DFT results

Q: What does VASP (PBE) give for Si(111) terminated with 2/3 F and 1/3 H?
A: The ΔE of the grafting reaction is -0.580 eV per site, the ionisation potential Ip is 6.03 eV and the electron affinity χs is 5.46 eV.